DFT results

- TlBaAg2Cu2Se4 in #35: DFT (r2SCAN) bulk modulus 47 GPa
- ordered Mg2.5Zn0.5Ga in #140, (411) face: DFT (r2SCAN) work function 3.73 eV
- NaLiTlBi in #216: hybrid DFT (HSE06) calculated least direct gap 0.26 eV
- PbHfO4 in #10, temperature: 300: Boltzmann equation in PET-MAD, on a structure that the potential relaxed and DFT didn't share of the lattice thermal conductivity that is tunnelling between modes at 300 K by the Boltzmann equation in a learned potential 4.69 %, share of the heat-carrying phonons' scattering that is by four-phonon collisions at 300 K by the Boltzmann equation in a learned potential 5.8 %, free path beyond which half of the heat is carried at 300 K by the Boltzmann equation in a learned potential 30.5 nm, lattice thermal conductivity along a at 300 K by the Boltzmann equation in a learned potential 9.57 W/(m K), lattice thermal conductivity along b at 300 K by the Boltzmann equation in a learned potential 14.38 W/(m K), lattice thermal conductivity along c at 300 K by the Boltzmann equation in a learned potential 11.95 W/(m K)
- Li3CaMgGe4 in #38: DFT (r2SCAN) volume 19.6 Å³ per atom
- ordered Ta0.5Nb2.5Ga in #115: DFT (r2SCAN) formation energy -0.22 eV per atom
- Sc4Hf2Tc3Al3 in #164: DFT (r2SCAN) volume 17.9 Å³ per atom
- Na4PoO5 in #2: DFT (r2SCAN) electrons' distance to the next band at their edge 1.33 eV, holes' least distance to the next band, among the states near their edge 0.00 eV, hole mass in the lightest direction 12.12 mₑ, hole mass in the heaviest direction 32.17 mₑ, distance from the holes' edge to the other spin's 0.00 eV, holes' distance to the next band at their edge 0.08 eV
- Ca2SmRh in P3m1: DFT (r2SCAN) formation energy -0.31 eV per atom
- MgNiO2 in #166, temperature: 300: Boltzmann equation in the hybrid HSE06 (remark: without scattering by spins) mean lattice thermal conductivity in HSE06 at 300 K 24.5 W/(m K), lattice thermal conductivity in its worst direction at 300 K by the Boltzmann equation in HSE06 21.52 W/(m K), ratio of the best direction's lattice thermal conductivity to the worst's at 300 K by the Boltzmann equation in HSE06 1.21
- Sc3HfIr8Al4 in #221: DFT (r2SCAN) shear modulus 49 GPa, Young's modulus 136 GPa
- Ag2MgTe2 in #164: r2SCAN+rVV10 volume 24.8 Å³ per atom
- LiIr in #187, start: r²SCAN: G0W0 from r2SCAN lifetime of electrons at 2 eV by G0W0 6.4 fs, inelastic mean free path of electrons at 2 eV by G0W0 5.8 nm, lifetime of holes at 2 eV by G0W0 3.0 fs, inelastic mean free path of holes at 2 eV by G0W0 1.7 nm, inelastic mean free path of electrons at 5 eV by G0W0 2.0 nm
- Pd2AuCd in P4/mmm: phonons alone in PBEsol, at 300 K, with spin-orbit coupling phonon-limited resistivity at 300 K, with spin-orbit coupling 3.16 μΩ cm, mean free path of electrons at 300 K, with spin-orbit coupling 42.0 nm
- LuAgMgTe3 in P63mc, temperature: 600, bands: hse06, doping: 19: Boltzmann transport at a constant relaxation time (r2SCAN's bands fitted to HSE06's, with spin-orbit coupling) Seebeck coefficient with 10¹⁹ electrons per cm³ at 600 K from the bands alone -470 μV/K, conductivity mass with 10¹⁹ electrons per cm³ at 600 K 0.54 mₑ, complexity factor with 10¹⁹ electrons per cm³ at 600 K 6.8, peak power factor with electrons at 600 K for 10 fs 48.7 μW/(cm K²), peak power factor with electrons at 600 K for 10 fs along the best axis 72.9 μW/(cm K²), ratio of the best axis's peak power factor with electrons at 600 K to the worst axis's at that doping 151.5
- TiBeSi in #187: DFT (r2SCAN) magnetic moment 0.00 μB per atom
- Fe2AlGe2 in #116, (101) face: DFT (r2SCAN) surface energy 1.16 J/m²
- Mg2MnF6 in #136, temperature: 300: Boltzmann equation in r2SCAN+U mean width of the phonons, as a share of their frequency, at 300 K by the Boltzmann equation in r2SCAN+U 1.80 %, share of the lattice thermal conductivity that is tunnelling between modes at 300 K by the Boltzmann equation in r2SCAN+U 7.66 %
- RaNbO3 in Pm-3m: hybrid DFT (HSE06) calculated band gap 0.00 eV
- SrGe4O9 in P321: hybrid DFT (HSE06) magnetic moment 0.00 μB per atom
- MgSn3Sb4 in Pm-3m: DFT (r2SCAN) resistivity at 300 K of a square wire 8 nm wide in r2SCAN 57.5 μΩ cm
- Cs2Cd3SnSe6 in #15, temperature: 300: Boltzmann equation in r2SCAN+rVV10 mean lattice thermal conductivity at 300 K by the Boltzmann equation in r2SCAN 0.31 W/(m K), lattice thermal conductivity in its worst direction at 300 K by the Boltzmann equation in r2SCAN 0.25 W/(m K), ratio of the best direction's lattice thermal conductivity to the worst's at 300 K by the Boltzmann equation in r2SCAN 1.37, mean width of the phonons, as a share of their frequency, in r2SCAN with dispersion forces at 300 K 6.5 %, share of the lattice thermal conductivity that is tunnelling between modes in r2SCAN with dispersion forces at 300 K 53 %
- LaAlWO6 in #149, temperature: 300: Boltzmann equation in PET-MAD, on a structure that the potential relaxed and DFT didn't mean lattice thermal conductivity at 300 K by the Boltzmann equation in a learned potential 3.12 W/(m K), lattice thermal conductivity in its best direction at 300 K by the Boltzmann equation in a learned potential 3.24 W/(m K), lattice thermal conductivity in its worst direction at 300 K by the Boltzmann equation in a learned potential 3.06 W/(m K), ratio of the best direction's lattice thermal conductivity to the worst's at 300 K by the Boltzmann equation in a learned potential 1.06, mean lattice thermal conductivity with one isotope of each element at 300 K by the Boltzmann equation in a learned potential 3.12 W/(m K), mean width of the phonons, as a share of their frequency, at 300 K by the Boltzmann equation in a learned potential 2.99 %
- BaCu14O8 in #152: r2SCAN+U bulk modulus 75 GPa